Relaxed structures from a DFT study of these cases:
- an O vacancy with added F near the interface of Al2O3 on GaN(0001)
- an O vacancy near the interface of Al2O3 on GaN(0001)

They can include metastable forms and reference structures, such as a clean host or a free molecule. Learned potentials proposed many of the starting structures, and made any amorphous part.

A periodic cell (Al52FGa75H4N75O78, charge +1), relaxed in r2SCAN:
285
Lattice="11.4785 0 0 -0.4415 11.47 0 -0.3313 -0.3754 23.6772" pbc="T T T"
N 7.863 5.505 0.036
N 0.799 10.101 0.038
N 8.742 2.466 0.109
N 2.525 4.014 0.097
N 10.959 4.795 0.129
N 6.966 8.561 0.148
N 6.543 0.18 0.235
N 0.341 1.696 0.198
N 4.752 6.274 0.17
N 3.909 9.376 0.19
N 1.688 7.07 0.253
N 10.053 7.84 0.277
N 9.162 10.896 0.283
Ga 5.167 1.494 0.683
Ga 2.162 2.2 0.717
Ga 7.358 3.746 0.68
Ga 10.477 3.015 0.772
Ga 4.319 4.475 0.758
Ga 1.227 5.253 0.814
Ga 9.578 6.014 0.802
Ga 6.56 6.757 0.775
Ga 3.485 7.582 0.822
Ga 0.346 8.366 0.831
Ga 5.675 9.835 0.83
Ga 2.55 10.637 0.753
Ga 10.97 11.346 0.805
Ga 8.305 0.739 0.852
Ga 8.69 9.088 0.882
N 5.191 1.441 2.673
N 2.118 2.202 2.684
N 10.506 2.973 2.724
N 7.402 3.729 2.681
N 4.313 4.49 2.721
N 6.535 6.787 2.735
N 2.546 10.622 2.716
N 10.959 11.374 2.747
N 8.292 0.691 2.78
N 1.232 5.264 2.752
N 9.617 6.017 2.752
N 3.442 7.564 2.759
N 0.358 8.331 2.768
N 8.727 9.089 2.807
N 5.653 9.854 2.766
Ga 5.646 3.214 3.339
Ga 6.513 0.182 3.372
Ga 3.438 0.934 3.351
Ga 0.358 1.698 3.364
Ga 8.732 2.482 3.374
Ga 2.554 3.976 3.367
Ga 10.945 4.75 3.388
Ga 7.846 5.498 3.363
Ga 4.767 6.272 3.362
Ga 1.677 7.045 3.396
Ga 10.063 7.802 3.392
Ga 6.96 8.568 3.409
Ga 3.876 9.356 3.378
Ga 0.801 10.11 3.406
Ga 9.182 10.882 3.399
N 6.522 0.165 5.324
N 3.43 0.923 5.314
N 0.354 1.684 5.324
N 8.746 2.456 5.335
N 5.649 3.21 5.304
N 2.547 3.974 5.329
N 10.948 4.74 5.344
N 7.855 5.505 5.319
N 4.763 6.278 5.319
N 1.668 7.032 5.346
N 10.066 7.797 5.345
N 3.873 9.345 5.332
N 9.187 10.869 5.35
N 6.967 8.578 5.355
N 0.791 10.094 5.353
Ga 4.323 4.487 5.931
Ga 8.288 0.666 5.966
Ga 5.194 1.429 5.952
Ga 2.112 2.19 5.977
Ga 10.516 2.955 5.978
Ga 7.414 3.725 5.953
Ga 1.23 5.25 5.989
Ga 9.617 6.012 5.969
Ga 6.536 6.784 5.951
Ga 3.435 7.556 5.953
Ga 0.349 8.309 5.99
Ga 8.747 9.079 5.975
Ga 5.636 9.857 5.976
Ga 2.552 10.614 5.983
Ga -0.526 11.374 5.987
N -0.074 -0.114 7.944
N 8.285 0.644 7.926
N 5.183 1.418 7.905
N 2.109 2.182 7.946
N 10.53 2.941 7.944
N 7.425 3.716 7.909
N 4.327 4.487 7.884
N 9.617 5.999 7.926
N 6.547 6.793 7.9
N 3.426 7.551 7.904
N 0.35 8.293 7.948
N 8.763 9.069 7.928
N 5.628 9.859 7.935
N 2.542 10.604 7.94
N 1.225 5.244 7.967
Ga 8.752 2.423 8.528
Ga 5.648 3.197 8.493
Ga 2.579 3.966 8.541
Ga 4.772 6.287 8.483
Ga 6.979 8.592 8.525
Ga 6.509 0.176 8.588
Ga 3.432 0.907 8.583
Ga 0.354 1.649 8.61
Ga 10.92 4.735 8.589
Ga 7.849 5.509 8.551
Ga 1.682 7.038 8.583
Ga 10.066 7.771 8.581
Ga 3.861 9.326 8.568
Ga 0.791 10.068 8.604
Ga 9.194 10.857 8.57
N 5.66 3.191 10.43
N 4.782 6.301 10.406
N 8.77 2.41 10.467
N 2.622 3.967 10.517
N 7.821 5.501 10.523
N 10.064 7.735 10.54
N 6.985 8.628 10.464
N 3.84 9.309 10.524
N 9.214 10.859 10.515
N 6.471 0.217 10.568
N 3.403 0.895 10.554
N 0.352 1.613 10.606
N 10.902 4.732 10.588
N 1.691 7.012 10.575
N 0.799 10.009 10.571
Ga 7.431 3.677 11.005
Ga 4.425 4.525 11.014
Ga 1.25 5.207 11.042
Ga 10.499 2.907 11.123
Ga 6.508 6.828 11.079
Ga 8.766 9.089 11.087
Ga 5.623 9.868 11.088
Ga 8.292 0.637 11.188
Ga 5.115 1.5 11.201
Ga 2.119 2.195 11.163
Ga 3.479 7.513 11.156
Ga 0.332 8.235 11.222
Ga 2.535 10.575 11.209
Ga 9.534 6.006 11.272
Ga -0.519 11.257 11.275
H 8.38 0.567 12.722
O 7.435 3.232 12.831
O 5.116 4.755 12.784
O 1.199 5.081 12.918
O 6.53 7.33 12.854
O 9.026 8.96 12.925
O 5.258 9.859 12.897
O 4.654 2.087 13.02
O 1.851 2.47 12.993
O 3.806 7.23 12.984
O 10.468 3.003 13.076
O 9.027 6.137 13.136
O -0.272 10.721 13.077
O 2.55 10.826 13.097
O 0.186 7.903 13.151
Al 5.801 3.304 13.615
Al 8.091 7.665 13.661
Al 0.58 3.571 13.785
Al 5.211 8.258 13.848
Al 8.842 2.87 13.864
Al 0.667 6.418 13.92
Al 4.265 5.761 13.953
Al 4.142 10.784 13.967
Al 10.524 9.232 14.052
Al 1.114 11.19 14.265
Al 2.993 2.47 14.372
O 8.653 1.347 14.774
O 5.546 0.423 14.948
O 3.974 4.085 14.887
O -0.33 5.25 14.851
Al 9.285 5.744 14.927
F 2.194 6.407 14.932
O 6.922 8.591 14.865
O 4.182 9.334 15.004
O 0.402 0.837 15.115
O 5.051 6.783 15.122
O 9.657 7.634 15.109
O 3.075 0.833 15.175
O 6.526 2.998 15.223
O 8.933 4.005 15.159
O 0.711 9.706 15.234
O 9.418 10.249 15.205
O 1.44 3.168 15.321
Al 10.145 0.496 15.382
Al 7.012 1.153 15.567
O 7.496 5.936 15.598
Al 7.937 9.623 15.934
Al 6.492 7.305 16.162
Al 7.43 4.219 16.278
Al 4.497 0.871 16.446
O 7.245 11.087 16.544
Al 0.667 1.999 16.578
Al 4.328 4.118 16.667
Al -0.252 5.055 16.655
Al 2.278 6.569 16.744
Al 4.033 9.165 16.713
O 10.364 1.406 16.855
O 9.64 5.826 16.94
O 2.498 8.278 16.898
Al 0.941 9.267 16.91
O 0.612 6.481 17.029
Al 9.631 7.625 17.042
O 3.845 2.481 17.141
O 7.957 8.256 17.079
O 6.14 1.435 17.168
O 5.912 4.601 17.354
O 3.204 5.291 17.438
O 5.298 8.056 17.361
O 10.748 8.968 17.432
O 3.957 10.795 17.432
O -0.037 3.532 17.466
O 8.485 3.805 17.752
Al 9.581 2.464 18
Al 7.148 0.382 18.062
O 1.569 1.427 18.063
O 1.554 9.94 18.493
O 8.495 1.207 18.736
Al 9.033 5.364 18.688
Al 3.279 2.358 18.844
O 9.697 7.24 18.972
Al 5.065 7.704 19.09
Al 10.27 9.351 19.128
Al 1.536 0.05 19.227
Al 5.878 4.659 19.197
O 5.899 10.822 19.239
O 2.121 3.703 19.302
O -0.626 11.068 19.318
Al 0.305 3.497 19.379
O 10.711 4.982 19.383
Al 2.939 5.327 19.426
O 4.646 6.036 19.439
O 1.71 6.678 19.444
O 3.74 8.859 19.394
O 8.676 10.153 19.35
Al 4.082 10.706 19.355
O 10.57 2.219 19.493
O 3.405 0.672 19.574
O 4.773 3.301 19.627
Al 1.941 8.493 19.646
Al 9.852 0.532 19.679
O 7.525 5.216 19.697
Al -0.192 6.685 19.772
O 6.503 8.123 19.937
Al 7.107 9.721 19.872
O 0.119 8.519 20.047
O 1.587 -0.232 21.143
O 6.728 2.117 21.324
O 0.542 3.657 21.297
O 3.039 5.143 21.315
O 3.968 10.654 21.312
O 9.315 0.649 21.409
Al 5.227 2.954 21.549
O 5.797 4.782 21.52
O 10.782 6.324 21.52
O 2.038 8.691 21.462
O 3.414 2.314 21.583
O 8.968 3.874 21.574
O 7.243 9.779 21.639
Al 3.171 0.496 21.697
Al 7.6 5.141 21.653
O 8.023 6.933 21.717
O 4.822 7.665 21.73
O 10.035 9.282 21.72
Al 0.481 9.63 21.773
Al 8.34 2.152 21.898
Al 2.232 3.651 21.895
Al 10.611 4.534 21.931
Al 6.635 8.086 21.889
Al 4.478 5.914 21.988
Al 3.663 9.034 22.016
Al 9.637 7.535 22.127
Al 8.769 10.496 22.143
H 6.248 -0.224 22.891
H -0.008 1.297 22.853
H 1.353 6.715 22.909
N 3.098 0.522 23.664
N 5.267 2.874 23.656

A periodic cell (Al52FGa75H4N75O78, charge +1), relaxed in r2SCAN:
285
Lattice="11.4785 0 0 -0.4415 11.47 0 -0.3313 -0.3754 23.6772" pbc="T T T"
N 7.861 5.502 0.032
N 0.798 10.097 0.038
N 8.744 2.46 0.111
N 2.532 4.025 0.066
N 10.957 4.795 0.104
N 6.959 8.559 0.147
N 6.538 0.177 0.229
N 0.338 1.697 0.189
N 4.745 6.275 0.166
N 3.896 9.368 0.179
N 1.68 7.073 0.256
N 10.042 7.84 0.305
N 9.156 10.896 0.291
Ga 5.159 1.492 0.666
Ga 2.158 2.213 0.693
Ga 7.358 3.744 0.674
Ga 2.545 10.638 0.743
Ga 10.478 3.021 0.766
Ga 4.313 4.478 0.752
Ga 1.221 5.252 0.798
Ga 9.577 6.006 0.801
Ga 6.555 6.754 0.772
Ga 3.476 7.579 0.824
Ga 0.341 8.366 0.842
Ga 5.662 9.832 0.821
Ga 10.969 11.346 0.802
Ga 8.299 0.737 0.855
Ga 8.679 9.09 0.892
N 5.181 1.447 2.659
N 2.109 2.212 2.667
N 10.5 2.98 2.719
N 7.392 3.734 2.675
N 4.304 4.496 2.714
N 1.223 5.269 2.743
N 6.526 6.789 2.733
N 2.538 10.627 2.708
N 10.952 11.379 2.744
N 8.284 0.695 2.781
N 9.608 6.017 2.755
N 3.433 7.566 2.761
N 0.349 8.334 2.777
N 8.716 9.092 2.814
N 5.643 9.855 2.76
Ga 3.426 0.943 3.336
Ga 5.636 3.22 3.331
Ga 6.502 0.186 3.363
Ga 0.35 1.704 3.356
Ga 8.725 2.49 3.367
Ga 2.544 3.983 3.361
Ga 10.938 4.755 3.391
Ga 7.836 5.503 3.366
Ga 4.76 6.276 3.365
Ga 1.668 7.047 3.399
Ga 10.052 7.804 3.397
Ga 6.95 8.568 3.41
Ga 3.865 9.36 3.375
Ga 0.793 10.115 3.404
Ga 9.176 10.884 3.399
N 6.51 0.174 5.317
N 3.413 0.935 5.298
N 0.339 1.692 5.317
N 8.735 2.472 5.325
N 5.634 3.225 5.296
N 2.533 3.986 5.325
N 10.936 4.751 5.349
N 7.839 5.516 5.325
N 4.752 6.287 5.324
N 3.86 9.352 5.331
N 0.776 10.101 5.349
N 9.178 10.87 5.348
N 1.657 7.041 5.351
N 10.052 7.803 5.353
N 6.957 8.578 5.357
Ga 8.286 0.678 5.946
Ga 5.177 1.444 5.933
Ga 4.306 4.498 5.936
Ga 11.382 -0.087 5.987
Ga 2.095 2.202 5.968
Ga 10.503 2.964 5.979
Ga 7.398 3.734 5.951
Ga 1.217 5.261 5.996
Ga 9.602 6.019 5.98
Ga 6.52 6.789 5.969
Ga 3.425 7.562 5.961
Ga 0.335 8.316 5.993
Ga 8.732 9.084 5.986
Ga 5.629 9.859 5.962
Ga 2.536 10.626 5.969
N -0.088 -0.104 7.945
N 8.294 0.663 7.896
N 5.163 1.438 7.88
N 2.084 2.201 7.933
N 10.512 2.953 7.946
N 7.401 3.73 7.907
N 4.302 4.506 7.892
N 9.592 6.01 7.94
N 6.522 6.799 7.93
N 3.417 7.566 7.919
N 8.739 9.074 7.949
N 5.628 9.861 7.919
N 2.518 10.62 7.922
N 1.208 5.261 7.976
N 0.33 8.302 7.954
Ga 6.515 0.196 8.512
Ga 8.729 2.442 8.528
Ga 5.624 3.215 8.494
Ga 4.748 6.293 8.519
Ga 3.85 9.36 8.536
Ga 3.408 0.927 8.559
Ga 0.338 1.661 8.615
Ga 2.554 3.976 8.552
Ga 10.901 4.745 8.597
Ga 7.827 5.51 8.574
Ga 1.667 7.056 8.592
Ga 10.05 7.778 8.6
Ga 6.959 8.594 8.554
Ga 0.772 10.076 8.607
Ga 9.181 10.869 8.571
N 6.506 0.242 10.445
N 5.617 3.213 10.429
N 3.384 0.927 10.514
N 8.731 2.437 10.464
N 2.583 3.976 10.528
N 4.747 6.309 10.472
N 6.95 8.627 10.533
N 3.838 9.386 10.482
N 9.197 10.864 10.52
N 0.333 1.622 10.616
N 10.88 4.743 10.587
N 7.787 5.506 10.552
N 1.696 7.046 10.589
N 10.045 7.742 10.565
N 0.774 10.013 10.576
Ga 5.607 9.957 11.035
Ga 5.153 1.463 11.102
Ga 10.46 2.913 11.116
Ga 7.375 3.677 11.063
Ga 4.371 4.513 11.057
Ga 1.23 5.24 11.057
Ga 6.489 6.833 11.111
Ga 3.475 7.618 11.125
Ga 8.754 9.1 11.112
Ga 8.275 0.658 11.171
Ga 2.102 2.203 11.189
Ga 2.506 10.62 11.183
Ga 9.516 6.003 11.289
Ga 0.318 8.235 11.261
Ga -0.538 11.266 11.282
H 8.312 0.571 12.702
O 5.32 10.244 12.847
O 7.308 3.21 12.864
O 4.987 4.664 12.88
O 1.124 5.121 12.895
O 3.976 7.665 12.942
O 4.873 1.652 12.954
O 1.822 2.49 13.035
O 10.378 2.951 13.05
O 6.396 7.179 13.021
O 8.953 8.938 12.956
O 2.496 10.896 13.042
O 8.945 6.106 13.141
O -0.325 10.716 13.094
O 0.165 7.867 13.181
Al 0.463 3.626 13.724
Al 4.708 6.207 13.685
Al 8.076 7.613 13.721
Al 5.62 3.127 13.754
Al 5.234 8.759 13.799
Al 4.544 -0.161 13.866
Al 8.734 2.858 13.874
Al 0.674 6.402 14.049
Al 10.514 9.205 14.057
Al 1.107 11.136 14.259
F 2.991 5.856 14.395
Al 2.755 2.428 14.558
O 11.036 5.068 14.665
O 8.669 1.31 14.769
Al 9.325 5.688 14.925
O 6.872 8.655 14.868
O 4.154 3.437 14.963
O 4.217 9.619 14.968
O 5.591 0.524 15.11
O 3.109 0.761 15.139
O 9.608 7.608 15.071
O 0.46 0.816 15.182
O 8.871 4.006 15.16
O 0.715 9.645 15.193
O 6.636 2.963 15.262
O 1.305 3.239 15.344
O 9.449 10.257 15.251
Al 10.182 0.526 15.37
O 4.913 6.763 15.38
Al 7.076 1.198 15.671
O 7.534 5.993 15.723
O 1.157 6.423 15.84
Al 7.944 9.674 15.947
Al 2.991 6.548 16.088
Al 6.485 7.37 16.217
Al 7.434 4.224 16.296
Al 0.117 5.028 16.396
Al 4.55 0.899 16.549
O 7.269 11.111 16.616
Al 0.632 2.029 16.662
Al 4.373 3.937 16.674
O 2.678 8.207 16.739
Al 4.099 9.284 16.657
O 10.336 1.555 16.803
Al 1.069 9.095 16.809
O 10.029 5.837 16.885
Al 9.631 7.575 16.979
O 7.995 8.29 17.059
O 6.196 1.493 17.291
O 3.82 2.383 17.309
O 3.237 5.226 17.264
O 5.928 4.513 17.368
O 5.363 8.208 17.392
O 10.883 8.763 17.393
O 0.152 3.666 17.51
O 3.991 10.828 17.51
O 8.556 3.885 17.742
Al 9.537 2.48 18.041
Al 7.158 0.379 18.142
O 1.519 1.394 18.083
O 1.573 9.849 18.412
Al 9.107 5.362 18.697
O 8.524 1.202 18.781
O 9.665 7.179 18.945
Al 3.368 2.36 19.025
Al 10.314 9.332 19.028
Al 5.059 7.722 19.08
Al 1.564 -0.012 19.16
Al 5.899 4.661 19.199
O -0.608 11.039 19.212
O 2.182 3.714 19.322
Al 2.907 5.375 19.26
O 4.629 6.035 19.328
O 1.595 6.662 19.275
O 8.714 10.107 19.312
O 5.928 10.79 19.297
Al 0.351 3.509 19.369
O 3.722 8.835 19.431
Al 4.108 10.675 19.405
O 10.606 2.223 19.459
O 10.699 4.955 19.508
O 3.395 0.622 19.61
Al 1.915 8.458 19.614
Al 9.911 0.522 19.677
O 4.859 3.272 19.682
O 7.551 5.207 19.693
Al -0.238 6.683 19.82
O 6.508 8.086 19.938
Al 7.155 9.667 19.86
O 0.086 8.514 20.044
O 1.57 -0.289 21.105
O 6.745 2.085 21.347
O 0.559 3.638 21.291
O 3.022 5.206 21.254
O 3.959 10.628 21.334
O 9.359 0.636 21.403
O 2.015 8.626 21.442
O 3.403 2.315 21.523
O 5.798 4.805 21.509
Al 5.26 2.953 21.563
O 8.966 3.859 21.574
Al 7.607 5.141 21.644
O 10.791 6.351 21.562
O 7.276 9.753 21.626
Al 3.145 0.476 21.673
O 8.031 6.928 21.724
O 4.824 7.653 21.721
O 10.043 9.274 21.757
Al 0.468 9.596 21.77
Al 8.36 2.138 21.904
Al 2.25 3.692 21.85
Al 10.616 4.531 21.886
Al 6.635 8.073 21.892
Al 4.46 5.913 21.985
Al 3.64 8.999 22.001
Al 9.629 7.543 22.163
Al 8.783 10.488 22.153
H -0.018 1.299 22.845
H 6.246 -0.226 22.886
H 1.345 6.727 22.913
N 3.087 0.526 23.641
N 5.262 2.876 23.641

A periodic cell (Al52FGa75H4N75O78, charge +1), relaxed in r2SCAN:
285
Lattice="11.4785 0 0 -0.4415 11.47 0 -0.3313 -0.3754 23.6772" pbc="T T T"
N 7.848 5.494 0.045
N 0.79 10.083 0.021
N 8.734 2.454 0.115
N 5.611 3.232 0.103
N 2.533 4.007 0.083
N 10.94 4.795 0.118
N 6.954 8.55 0.146
N 6.534 0.17 0.244
N 0.337 1.688 0.189
N 4.734 6.259 0.159
N 3.894 9.363 0.169
N 1.676 7.061 0.251
N 10.03 7.836 0.302
N 9.149 10.888 0.3
Ga 5.15 1.454 0.731
Ga 2.157 2.193 0.709
Ga 7.391 3.746 0.74
Ga 2.538 10.627 0.736
Ga 10.476 3.013 0.765
Ga 4.297 4.483 0.797
Ga 1.212 5.242 0.798
Ga 9.567 6.007 0.81
Ga 6.547 6.749 0.776
Ga 3.471 7.575 0.818
Ga 0.333 8.356 0.834
Ga 5.66 9.821 0.824
Ga 10.965 11.336 0.797
Ga 8.298 0.732 0.867
Ga 8.673 9.083 0.898
N 5.184 1.437 2.696
N 2.116 2.204 2.677
N 10.505 2.974 2.719
N 7.406 3.732 2.712
N 4.306 4.495 2.739
N 1.228 5.264 2.74
N 6.528 6.787 2.735
N 2.54 10.624 2.702
N 10.957 11.376 2.739
N 8.289 0.695 2.789
N 9.612 6.018 2.758
N 3.437 7.565 2.753
N 0.354 8.333 2.767
N 8.721 9.092 2.816
N 5.646 9.854 2.76
Ga 6.512 0.179 3.381
Ga 3.426 0.933 3.358
Ga 0.355 1.7 3.361
Ga 8.739 2.483 3.389
Ga 5.642 3.217 3.351
Ga 2.543 3.979 3.373
Ga 10.943 4.752 3.39
Ga 7.845 5.509 3.378
Ga 4.762 6.282 3.372
Ga 1.672 7.045 3.394
Ga 10.06 7.804 3.395
Ga 6.954 8.57 3.41
Ga 3.867 9.36 3.374
Ga 0.798 10.112 3.403
Ga 9.183 10.884 3.402
N 6.523 0.181 5.326
N 3.425 0.936 5.314
N 0.354 1.695 5.321
N 8.751 2.47 5.34
N 5.647 3.225 5.307
N 2.543 3.987 5.329
N 10.95 4.751 5.344
N 7.858 5.521 5.325
N 4.763 6.293 5.322
N 1.668 7.043 5.341
N 10.07 7.807 5.344
N 3.87 9.359 5.325
N 0.791 10.105 5.347
N 9.193 10.881 5.349
N 6.972 8.591 5.351
Ga 4.317 4.502 5.934
Ga -0.079 -0.084 5.992
Ga 8.296 0.678 5.965
Ga 5.191 1.445 5.953
Ga 2.109 2.206 5.98
Ga 10.52 2.969 5.987
Ga 7.414 3.739 5.952
Ga 1.23 5.265 5.996
Ga 9.624 6.025 5.977
Ga 6.537 6.8 5.952
Ga 3.433 7.57 5.955
Ga 0.352 8.32 5.992
Ga 8.755 9.091 5.976
Ga 5.638 9.869 5.963
Ga 2.548 10.628 5.982
N -0.062 -0.095 7.948
N 8.299 0.667 7.917
N 5.182 1.448 7.902
N 2.107 2.211 7.944
N 7.424 3.741 7.9
N 4.321 4.514 7.882
N 9.628 6.021 7.93
N 6.554 6.819 7.892
N 3.43 7.578 7.904
N 0.361 8.312 7.945
N 8.783 9.09 7.926
N 5.641 9.883 7.91
N 2.54 10.631 7.934
N 10.534 2.963 7.95
N 1.229 5.268 7.968
Ga 8.749 2.453 8.525
Ga 5.647 3.234 8.491
Ga 7.856 5.532 8.544
Ga 4.78 6.311 8.477
Ga 6.994 8.62 8.508
Ga 3.874 9.363 8.539
Ga 6.52 0.201 8.556
Ga 3.427 0.937 8.577
Ga 0.359 1.67 8.617
Ga 2.574 3.992 8.556
Ga 10.93 4.758 8.606
Ga 1.686 7.059 8.595
Ga 10.085 7.79 8.596
Ga 0.796 10.078 8.618
Ga 9.206 10.882 8.57
N 5.652 3.246 10.427
N 4.802 6.334 10.396
N 7.013 8.676 10.437
N 6.49 0.252 10.52
N 3.399 0.942 10.548
N 8.753 2.451 10.458
N 2.612 3.995 10.53
N 7.827 5.533 10.5
N 3.872 9.379 10.48
N 9.231 10.898 10.516
N 0.357 1.639 10.614
N 10.915 4.757 10.597
N 1.717 7.042 10.582
N 10.098 7.758 10.557
N 0.808 10.015 10.587
Ga 7.421 3.724 11.018
Ga 4.407 4.571 11.025
Ga 5.145 1.525 11.123
Ga 10.485 2.93 11.112
Ga 1.257 5.251 11.105
Ga 6.536 6.876 11.056
Ga 3.51 7.591 11.091
Ga 8.799 9.12 11.078
Ga 5.651 9.913 11.062
Ga 8.297 0.675 11.167
Ga 2.106 2.235 11.183
Ga 2.548 10.608 11.181
Ga 9.542 6.027 11.27
Ga 0.365 8.23 11.308
Ga -0.499 11.279 11.286
H 8.327 0.626 12.7
O 7.376 3.335 12.848
O 4.948 4.81 12.842
O 6.615 7.432 12.806
O 4.731 2.071 12.949
O 1.259 5.089 12.947
O 3.94 7.484 12.881
O 9.121 9.011 12.911
O 5.354 9.966 12.882
O 10.422 2.946 13.031
O 1.864 2.463 13.084
O 8.936 6.156 13.079
O -0.227 10.76 13.091
O 2.587 10.852 13.057
O 0.281 7.87 13.254
Al 8.17 7.729 13.636
Al 5.737 3.396 13.705
Al 0.5 3.622 13.753
Al 5.343 8.357 13.803
Al 8.792 2.854 13.852
Al 4.187 6.032 13.867
Al 4.164 10.78 13.942
Al 10.617 9.235 14.05
Al 3.312 2.256 14.09
Al 0.821 6.394 14.182
Al 1.152 11.239 14.276
O 10.979 5.206 14.545
F 2.623 6.194 14.644
O 8.671 1.302 14.736
Al 9.277 5.716 14.821
O 5.544 0.438 14.932
O 4.11 3.687 14.907
O 6.996 8.633 14.852
O 5.186 6.834 15.023
O 4.23 9.342 14.979
O 3.09 0.774 15.098
O 9.625 7.605 15.068
O 0.43 0.855 15.16
O 6.639 2.949 15.206
O 8.964 3.972 15.171
O 0.768 9.745 15.231
O 9.496 10.233 15.241
Al 10.166 0.496 15.362
O 0.89 3.395 15.484
Al 7.031 1.137 15.553
O 7.581 5.92 15.685
Al 8 9.628 15.949
Al 6.545 7.311 16.126
O 0.82 6.275 16.201
Al 7.472 4.188 16.271
Al -0.148 4.748 16.309
Al 4.5 0.8 16.431
O 7.263 11.08 16.54
Al 0.556 1.991 16.628
Al 4.314 3.948 16.669
Al 4.026 9.079 16.666
O 10.305 1.384 16.869
Al 9.653 7.537 16.949
O 2.489 8.188 16.898
Al 0.991 9.259 16.876
O 9.884 5.765 16.968
O 3.774 2.323 17.128
O 8.01 8.246 17.074
O 6.123 1.401 17.161
O 5.916 4.529 17.269
Al 2.126 6.503 17.277
O 5.325 8.024 17.336
O 10.842 8.8 17.415
O 3.93 10.722 17.405
O 3.183 5.124 17.498
O -0.158 3.52 17.644
O 8.482 3.799 17.766
O 1.521 1.349 18.049
Al 9.597 2.467 18.048
Al 7.146 0.365 18.054
O 1.552 9.919 18.481
Al 9.081 5.334 18.655
O 8.469 1.203 18.761
Al 3.116 2.229 18.752
O 1.531 6.728 19.03
O 9.67 7.225 18.983
Al 5.927 4.643 19.079
Al 5.083 7.69 19.064
Al 10.228 9.266 19.076
Al 1.48 -0.009 19.236
O 5.872 10.805 19.222
O 8.646 10.115 19.321
Al 4.054 10.659 19.32
O -0.667 10.994 19.279
O 2.036 3.549 19.384
O 4.535 3.505 19.357
Al 3.29 4.873 19.405
O 4.729 6.025 19.415
O 3.722 8.804 19.372
Al 0.231 3.475 19.473
O 3.373 0.634 19.588
O 10.551 2.145 19.572
O 10.635 4.954 19.587
Al 1.906 8.481 19.596
Al 9.819 0.472 19.679
O 7.527 5.185 19.685
Al -0.271 6.689 19.813
O 6.496 8.12 19.941
Al 7.081 9.72 19.878
O 0.088 8.517 20.077
O 1.574 -0.272 21.134
O 3.034 5.126 21.245
O 6.692 2.099 21.347
O 3.948 10.606 21.287
O 9.272 0.61 21.413
O 0.523 3.627 21.367
O 2.027 8.605 21.419
O 3.516 2.324 21.604
O 8.934 3.852 21.592
O 5.76 4.699 21.56
Al 7.574 5.111 21.638
O 10.804 6.369 21.581
O 7.216 9.77 21.646
Al 3.186 0.476 21.662
O 8.004 6.904 21.72
O 4.817 7.632 21.727
O 9.997 9.265 21.742
Al 0.456 9.58 21.753
Al 8.328 2.129 21.901
Al 5.275 2.916 21.873
Al 2.237 3.628 21.873
Al 10.582 4.549 21.905
Al 6.621 8.069 21.885
Al 4.463 5.89 21.975
Al 3.643 8.99 21.992
Al 9.604 7.533 22.159
Al 8.741 10.475 22.165
H -0.013 1.296 22.845
H 6.235 -0.229 22.9
H 1.331 6.717 22.908
N 3.096 0.515 23.646
